According to r2SCAN+rVV10, Sn(S) in ordered GeSe0.25S0.75 [P-1, no. 2] (chemically ordered alloy, 2i site, 3 Ge neighbors, mean bond length 2.43 Å) (remark: this charge state isn't settled) has a minimum Sn–Ge interatomic distance in charge state +3 of 2.70 Å, a Sn dopant offset from the lattice site at q = +3 of 1.72 Å, a minimum Sn–Ge interatomic distance in charge state +1 of 2.68 Å, a Sn dopant offset from the lattice site at q = +1 of 0.09 Å, a minimum Sn–Ge interatomic distance in charge state 0 of 2.66 Å and a Sn dopant offset from the lattice site at q = 0 of 0.09 Å.